## orthorhombic Pd₃Cu₃Au₂ (Cmmm, #65), biaxially strained by +1% in the (001) plane
DFT-r2SCAN results
lattice parameter along the a axis: 7.532 Å
cell parameter along the b axis: 7.922 Å
unit-cell parameter c: 3.881 Å
crystal density: 12.96 g/cm3
mean nearest-neighbour (NN) spacing: 2.668 Å
smallest first-neighbour distance of copper: 2.609 Å

## trigonal Zr₃S₂Se₂Te₂ (P3̄m1, #164), biaxially strained by -2% in the (0001) plane
r2SCAN+D3(BJ) results
lattice parameter along the a axis: 3.732 Å
unit-cell parameter c: 19.06 Å
crystal density: 5.426 g/cm3
mean nearest-neighbour (NN) spacing: 2.665 Å
smallest first-neighbour distance of sulfur: 2.535 Å
maximum first-shell bond length around sulfur: 2.535 Å

## rhombohedral Hg₇Se₅Te₂ (R3m, #160)
DFT-r2SCAN results
lattice parameter along the a axis: 4.460 Å
unit-cell parameter c: 76.42 Å
crystal density: 7.774 g/cm3
mean nearest-neighbour (NN) spacing: 2.700 Å
smallest first-neighbour distance of tellurium: 2.798 Å
maximum first-shell bond length around tellurium: 2.841 Å

## rhombohedral RuAgF₆ (R3̄, #148), ε_[0001] = +2.4%, uniaxial
DFT-HSE06 results
lattice parameter along the a axis: 5.510 Å
unit-cell parameter c: 15.57 Å
crystal density: 3.928 g/cm3
mean nearest-neighbour (NN) spacing: 1.939 Å
smallest first-neighbour distance of fluorine: 1.863 Å
maximum first-shell bond length around fluorine: 1.863 Å

## monoclinic InBrF (C2/m, #12)
rev-vdW-DF2 results
lattice parameter along the a axis: 10.29 Å
cell parameter along the b axis: 3.872 Å
unit-cell parameter c: 7.730 Å
crystal density: 4.614 g/cm3
mean nearest-neighbour (NN) spacing: 2.333 Å
cell angle beta (conventional cell): 92.96 °

## SC16 GaAs (Pa-3), -4.5% uniaxial strain along [111]
DFT-r2SCAN results
lattice parameter along the a axis: 6.906 Å
crystal density: 5.847 g/cm3
mean nearest-neighbour (NN) spacing: 2.406 Å
smallest first-neighbour distance of arsenic: 2.388 Å
maximum first-shell bond length around arsenic: 2.510 Å
average transverse strain: 1.000 %
experimental value: unstrained GaAs (cubic, F-43m): density 5.32 g/cm³ (298 K)

## Sr2AuSb (Fm-3m)
DFT-r2SCAN results
lattice parameter along the a axis: 7.890 Å
crystal density: 6.681 g/cm3
mean nearest-neighbour (NN) spacing: 3.416 Å

## Hf7AlC2N2 (Pmm2)
DFT-r2SCAN results
lattice parameter along the a axis: 3.267 Å
cell parameter along the b axis: 7.585 Å
unit-cell parameter c: 7.380 Å
crystal density: 12.06 g/cm3
mean nearest-neighbour (NN) spacing: 2.182 Å
smallest first-neighbour distance of aluminum: 2.033 Å

## hexagonal CaInSb (P6₃/mmc, #194), at 2 gigapascals
DFT-r2SCAN results
lattice parameter along the a axis: 5.238 Å
unit-cell parameter c: 6.918 Å
crystal density: 5.589 g/cm3
mean nearest-neighbour (NN) spacing: 3.169 Å
mean Sb-site bond distance (CN = 3): 3.024 Å

## rhombohedral Cu₃Se₂ (R32, #155), biaxially strained by +2.4% in the (0001) plane
DFT-r2SCAN results
lattice parameter along the a axis: 6.412 Å
unit-cell parameter c: 7.216 Å
crystal density: 6.758 g/cm3
mean nearest-neighbour (NN) spacing: 2.496 Å
smallest first-neighbour distance of selenium: 2.496 Å
maximum first-shell bond length around selenium: 2.500 Å
experimental value: unstrained Cu3Se2 (umangite, P-421m): density 6.59 g/cm³ (X-ray density)

## orthorhombic Ag₃PSe₄ (Pmn2₁, #31), biaxially strained by -3% in the (001) plane
DFT-r2SCAN results
lattice parameter along the a axis: 7.714 Å
cell parameter along the b axis: 7.116 Å
unit-cell parameter c: 6.893 Å
crystal density: 5.884 g/cm3
mean nearest-neighbour (NN) spacing: 2.358 Å
smallest first-neighbour distance of selenium: 2.220 Å

## rhombohedral Cd₃S₂Se (R3m, #160)
DFT-r2SCAN results
lattice parameter along the a axis: 4.218 Å
unit-cell parameter c: 30.96 Å
crystal density: 5.015 g/cm3
mean nearest-neighbour (NN) spacing: 2.563 Å

## orthorhombic Fe₁₃Ga₃ (Amm2, #38), at 10 gigapascals
DFT-r2SCAN results
lattice parameter along the a axis: 8.018 Å
cell parameter along the b axis: 5.626 Å
unit-cell parameter c: 8.120 Å
crystal density: 8.479 g/cm3
mean nearest-neighbour (NN) spacing: 2.431 Å
smallest first-neighbour distance of iron: 2.417 Å

## tetragonal Fe₂ZrSi₂ (I4/mmm, #139)
DFT-PBEsol results
lattice parameter along the a axis: 3.807 Å
unit-cell parameter c: 9.317 Å
crystal density: 6.371 g/cm3
mean nearest-neighbour (NN) spacing: 2.366 Å

## cubic HfNi₄Au (F4̄3m, #216)
DFT-r2SCAN results
lattice parameter along the a axis: 6.749 Å
crystal density: 13.18 g/cm3
mean nearest-neighbour (NN) spacing: 2.518 Å

## tetragonal Sc₅Pt₄Ga (P4/mmm, #123)
DFT-r2SCAN results
lattice parameter along the a axis: 3.302 Å
unit-cell parameter c: 16.52 Å
crystal density: 9.908 g/cm3
mean nearest-neighbour (NN) spacing: 2.838 Å